DFT results

Within harmonic transition-state theory on rev-vdW-DF2, the reaction TaBr5* + SiI3* → TaBr4* + SiBrI3* on Si-terminated TaSi2(10-12) (remark: this method missed its lab check on barriers; the barrier may be far too high, as the path may not begin at the reactant's lowest pose; only an estimate, as no saddle converged) is found to have a log10 of the forward rate constant in s⁻¹ (200 °C, per site at unit coverages) of 0.9, a log10 of the forward rate constant in s⁻¹ (300 °C, per site at unit coverages) of 3.0, a log10 of the forward rate constant in s⁻¹ (400 °C, per site at unit coverages) of 4.5 and a log10 of the backward rate constant in s⁻¹ (300 °C, per site at unit coverages) of 8.4.
Within harmonic transition-state theory on r²SCAN+rVV10//rev-vdW-DF2, CH3NH2* → CH2NH2* + H* on Cu(111) (remark: the same calculation in rev-vdW-DF2 missed its lab check on barriers) is found to have a log10 of the forward rate constant in s⁻¹ (200 °C) of -1.8, a log10 of the forward rate constant in s⁻¹ (300 °C) of 0.8, a log10 of the forward rate constant in s⁻¹ (400 °C) of 2.7, a log10 of the backward rate constant in s⁻¹ (300 °C, per site at unit coverages) of 7.0 and a log10 of the reaction probability per collision from the gas (300 °C) of -7.3.
the reaction Al(CH3CH(CH2)CH3)* → Al* + CH3CH(CH2)CH3* on Al/Rh-terminated RhAl(110) was studied in harmonic transition-state theory on optB88-vdW//rev-vdW-DF2 (remark: the same calculation in rev-vdW-DF2 missed its lab check on barriers), where its log10 of the forward rate constant in s⁻¹ (200 °C) equals -2.3, its log10 of the forward rate constant in s⁻¹ (300 °C) equals 0.2, its log10 of the forward rate constant in s⁻¹ (400 °C) equals 2.0 and its log10 of the backward rate constant in s⁻¹ (300 °C, per site at unit coverages) equals 8.1.
AlHI_ads → AlI_ads + H_ads on aluminum-terminated theta-phase CuAl2(001) was studied in harmonic transition-state theory on r²SCAN+rVV10//rev-vdW-DF2 (remark: the same calculation in rev-vdW-DF2 missed its lab check on barriers), where its log10 of the forward rate constant in s⁻¹ (200 °C) equals 6.5, its log10 of the forward rate constant in s⁻¹ (300 °C) equals 7.7, its log10 of the forward rate constant in s⁻¹ (400 °C) equals 8.5 and its log10 of the backward rate constant in s⁻¹ (300 °C, per site at unit coverages) equals 10.1.
CHCHCHC* → CCHCHC* + H* on Ir(211) was studied in harmonic transition-state theory on RPBE//rev-vdW-DF2 (remark: the barrier may be far too high, as the path may not begin at the reactant's lowest pose), where its log10 of the forward rate constant in s⁻¹ (200 °C) equals 7.7, its log10 of the forward rate constant in s⁻¹ (300 °C) equals 8.7, its log10 of the forward rate constant in s⁻¹ (400 °C) equals 9.4 and its log10 of the backward rate constant in s⁻¹ (300 °C, per site at unit coverages) equals 7.1.
Within harmonic transition-state theory on RPBE//rev-vdW-DF2, the reaction SiICH2CHCH2* → SiCH2CHCH2* + I* on Si-terminated NiSi2(111) is found to have a log10 of the forward rate constant in s⁻¹ (200 °C) of 10.2, a log10 of the forward rate constant in s⁻¹ (300 °C) of 10.6, a log10 of the forward rate constant in s⁻¹ (400 °C) of 10.8 and a log10 of the backward rate constant in s⁻¹ (300 °C, per site at unit coverages) of 10.2.
the reaction CH3CH* + O* → CH2CH* + OH* on Rh(111) was studied in harmonic transition-state theory on rev-vdW-DF2 (remark: this method missed its lab check on barriers), where its log10 of the forward rate constant in s⁻¹ (200 °C, per site at unit coverages) equals -0.7, its log10 of the forward rate constant in s⁻¹ (300 °C, per site at unit coverages) equals 1.6, its log10 of the forward rate constant in s⁻¹ (400 °C, per site at unit coverages) equals 3.3 and its log10 of the backward rate constant in s⁻¹ (300 °C, per site at unit coverages) equals 3.5.
Within harmonic transition-state theory on r²SCAN+rVV10//rev-vdW-DF2, the reaction Al(N(CH3)2)2Br* → Al(N(CH3)2)2* + Br* on Al-terminated γ-TiAl(110) (remark: the same calculation in rev-vdW-DF2 missed its lab check on barriers; the slab's lower magnetic state isn't used) is found to have a log10 of the forward rate constant in s⁻¹ (200 °C) of 8.8, a log10 of the forward rate constant in s⁻¹ (300 °C) of 9.5, a log10 of the forward rate constant in s⁻¹ (400 °C) of 10.0, a log10 of the backward rate constant in s⁻¹ (300 °C, per site at unit coverages) of 11.2 and a log10 of the reaction probability per collision from the gas (300 °C) of 0.0.
WOCl* → WO* + Cl* on W(110) was studied in harmonic transition-state theory on rev-vdW-DF2 (remark: this method missed its lab check on barriers), where its log10 of the forward rate constant in s⁻¹ (200 °C) equals 5.1, its log10 of the forward rate constant in s⁻¹ (300 °C) equals 6.4, its log10 of the forward rate constant in s⁻¹ (400 °C) equals 7.4 and its log10 of the backward rate constant in s⁻¹ (300 °C, per site at unit coverages) equals 11.4.
Within harmonic transition-state theory on RPBE//rev-vdW-DF2, SiCl3OC(CH3)(CHC(CH3)(O))(a) fragmentation to acac(a) + SiCl3(a) on (111)-oriented CoSi2 with a terminating layer of Si (acac: acetylacetonate) (remark: a lower, chelated state may have been missed; DFT didn't follow the whole path; the reactant is unbound in this method, so this means little) is found to have a log10 of the forward rate constant in s⁻¹ (200 °C) of -4.3, a log10 of the forward rate constant in s⁻¹ (300 °C) of -1.3 and a log10 of the forward rate constant in s⁻¹ (400 °C) of 0.8.
Within harmonic transition-state theory on optB88-vdW//rev-vdW-DF2, the reaction Ni(CH3C(O)CC(CH3)O)* → Ni* + CH3C(O)CC(CH3)O* on Al/Ni-terminated NiAl(110) (remark: the same calculation in rev-vdW-DF2 missed its lab check on barriers; no saddle was found on the path) is found to have a log10 of the forward rate constant in s⁻¹ (200 °C) of 9.7, a log10 of the forward rate constant in s⁻¹ (300 °C) of 10.4, a log10 of the forward rate constant in s⁻¹ (400 °C) of 11.0 and a log10 of the backward rate constant in s⁻¹ (300 °C, per site at unit coverages) of 11.6.
the reaction Ir(acac)* + H* → Ir* + Hacac* on Al/Ir-terminated IrAl(110) (Hacac: acetylacetone (enol), acac: acetylacetonate) was studied in harmonic transition-state theory on rev-vdW-DF2 (remark: this method missed its lab check on barriers), where its log10 of the forward rate constant in s⁻¹ (200 °C, per site at unit coverages) equals -4.6, its log10 of the forward rate constant in s⁻¹ (300 °C, per site at unit coverages) equals -1.6, its log10 of the forward rate constant in s⁻¹ (400 °C, per site at unit coverages) equals 0.6 and its log10 of the backward rate constant in s⁻¹ (300 °C, per site at unit coverages) equals 5.9.
the surface reaction SiI2OC(CH3)(CHC(CH3)(O))(ads) → SiIOC(CH3)(CHC(CH3)(O))(ads) + I(ads) on MnP-type RhSi(011) with Si termination (lattice parameters b < a < c) was studied in harmonic transition-state theory on optB88-vdW//rev-vdW-DF2 (remark: the same calculation in rev-vdW-DF2 missed its lab check on barriers; the barrier may be too low, as DFT didn't follow the whole path), where its log10 of the forward rate constant in s⁻¹ (200 °C) equals 8.6, its log10 of the forward rate constant in s⁻¹ (300 °C) equals 9.3, its log10 of the forward rate constant in s⁻¹ (400 °C) equals 9.7 and its log10 of the backward rate constant in s⁻¹ (300 °C, per site at unit coverages) equals 4.7.
the reaction Ru(cymene)(tmm)* → Ru(tmm)* + cymene* on Ru(0001) (cymene: p-cymene, tmm: trimethylenemethane) was studied in harmonic transition-state theory on r²SCAN+rVV10//rev-vdW-DF2 (remark: the same calculation in rev-vdW-DF2 missed its lab check on barriers; DFT didn't follow the whole path; the saddle is mainly another motion than the bond's breaking), where its log10 of the forward rate constant in s⁻¹ (200 °C) equals 4.2, its log10 of the forward rate constant in s⁻¹ (300 °C) equals 5.7, its log10 of the forward rate constant in s⁻¹ (400 °C) equals 6.7, its log10 of the backward rate constant in s⁻¹ (300 °C, per site at unit coverages) equals -23.3 and its log10 of the reaction probability per collision from the gas (300 °C) equals 0.0.
the reaction AlCl3F* → AlCl2F* + Cl* on Al-terminated RuAl(100) was studied in harmonic transition-state theory on r²SCAN+rVV10//rev-vdW-DF2 (remark: the same calculation in rev-vdW-DF2 missed its lab check on barriers), where its log10 of the forward rate constant in s⁻¹ (200 °C) equals 10.1, its log10 of the forward rate constant in s⁻¹ (300 °C) equals 10.6, its log10 of the forward rate constant in s⁻¹ (400 °C) equals 10.9 and its log10 of the backward rate constant in s⁻¹ (300 °C, per site at unit coverages) equals 10.5.
the reaction IrCp(CO)2* + H* → Ir(CO)2* + CpH* on Si-terminated IrSi(011) (axes b < a < c) was studied in harmonic transition-state theory on rev-vdW-DF2 (remark: this method missed its lab check on barriers; the saddle is only one stage's, and another may be higher; DFT didn't follow the whole path; an earlier saddle may be higher), where its log10 of the forward rate constant in s⁻¹ (200 °C, per site at unit coverages) equals 0.2, its log10 of the forward rate constant in s⁻¹ (300 °C, per site at unit coverages) equals 2.4, its log10 of the forward rate constant in s⁻¹ (400 °C, per site at unit coverages) equals 3.9 and its log10 of the backward rate constant in s⁻¹ (300 °C, per site at unit coverages) equals -9.2.
Within harmonic transition-state theory on rev-vdW-DF2, the reaction CH3C(CH2)NCCHN* → CH3C(CH)NCCHN* + H* on Co/Si-terminated CoSi(100) (remark: this method missed its lab check on barriers) is found to have a log10 of the forward rate constant in s⁻¹ (200 °C) of 7.2, a log10 of the forward rate constant in s⁻¹ (300 °C) of 8.4, a log10 of the forward rate constant in s⁻¹ (400 °C) of 9.3 and a log10 of the backward rate constant in s⁻¹ (300 °C, per site at unit coverages) of 11.4.
Within harmonic transition-state theory on r²SCAN+rVV10//rev-vdW-DF2, the reaction CH3CO* → CH3C* + O* on Pt(111) (remark: the same calculation in rev-vdW-DF2 missed its lab check on barriers) is found to have a log10 of the forward rate constant in s⁻¹ (200 °C) of -9.1, a log10 of the forward rate constant in s⁻¹ (300 °C) of -5.3, a log10 of the forward rate constant in s⁻¹ (400 °C) of -2.7 and a log10 of the backward rate constant in s⁻¹ (300 °C, per site at unit coverages) of -3.5.
Within harmonic transition-state theory on RPBE//rev-vdW-DF2, the decomposition of adsorbed Al(CH3CH(CH2)CH3)Br to surface-bound Al(CH3CH(CH2)CH3) and an adsorbed bromine atom on the Al/Sc-terminated (111) surface of Al3Sc is found to have a log10 of the forward rate constant in s⁻¹ (200 °C) of 11.5, a log10 of the forward rate constant in s⁻¹ (300 °C) of 11.7, a log10 of the forward rate constant in s⁻¹ (400 °C) of 11.8 and a log10 of the backward rate constant in s⁻¹ (300 °C, per site at unit coverages) of 10.9.
Within harmonic transition-state theory on rev-vdW-DF2, MoO2(C2H5)Br* + H* → MoO2Br* + C2H6* on Mo(110) (remark: this method missed its lab check on barriers; the saddle is only one stage's, and another may be higher; DFT didn't follow the whole path) is found to have a log10 of the forward rate constant in s⁻¹ (200 °C, per site at unit coverages) of -1.6, a log10 of the forward rate constant in s⁻¹ (300 °C, per site at unit coverages) of 1.0, a log10 of the forward rate constant in s⁻¹ (400 °C, per site at unit coverages) of 2.9 and a log10 of the backward rate constant in s⁻¹ (300 °C, per site at unit coverages) of 4.3.
Within harmonic transition-state theory on r²SCAN+rVV10//rev-vdW-DF2, Al(CH3)3* + TaBr5* -> Al(CH3)3Br* + TaBr4* on Al-terminated Al3Ta (110) (remark: the same calculation in rev-vdW-DF2 missed its lab check on barriers; close to its periodic image, so may depend on the cell's size; only an estimate, as no saddle converged; further bonds break past the saddle) is found to have a log10 of the forward rate constant in s⁻¹ (200 °C, per site at unit coverages) of 3.7, a log10 of the forward rate constant in s⁻¹ (300 °C, per site at unit coverages) of 5.1, a log10 of the forward rate constant in s⁻¹ (400 °C, per site at unit coverages) of 6.2 and a log10 of the backward rate constant in s⁻¹ (300 °C, per site at unit coverages) of 0.2.
Within harmonic transition-state theory on optB88-vdW//rev-vdW-DF2, Si3H8_ads → SiH3SiHSiH3_ads + H_ads on silicon-terminated Mo3Si(110) (remark: the same calculation in rev-vdW-DF2 missed its lab check on barriers; it probably has a faster way to split) is found to have a log10 of the forward rate constant in s⁻¹ (200 °C) of 8.4, a log10 of the forward rate constant in s⁻¹ (300 °C) of 9.2, a log10 of the forward rate constant in s⁻¹ (400 °C) of 9.9 and a log10 of the reaction probability per collision from the gas (300 °C) of 0.0.
Within harmonic transition-state theory on optB88-vdW//rev-vdW-DF2, Ti–F bond scission of TiF* to Ti* + F* over the Al termination of Al3Ti(110) (remark: the same calculation in rev-vdW-DF2 missed its lab check on barriers) is found to have a log10 of the forward rate constant in s⁻¹ (200 °C) of 1.6, a log10 of the forward rate constant in s⁻¹ (300 °C) of 3.5, a log10 of the forward rate constant in s⁻¹ (400 °C) of 4.8 and a log10 of the backward rate constant in s⁻¹ (300 °C, per site at unit coverages) of 11.2.
the reaction cyclo[CH(SiCl3)CHCHCHCH]* → (Cp)* + SiCl3* on Si-terminated tetragonal MoSi2(112) was studied in harmonic transition-state theory on optB88-vdW//rev-vdW-DF2 (remark: the same calculation in rev-vdW-DF2 missed its lab check on barriers; the saddle is mainly another motion than the bond's breaking), where its log10 of the forward rate constant in s⁻¹ (200 °C) equals -3.5, its log10 of the forward rate constant in s⁻¹ (300 °C) equals -0.5, its log10 of the forward rate constant in s⁻¹ (400 °C) equals 1.6 and its log10 of the reaction probability per collision from the gas (300 °C) equals -2.8.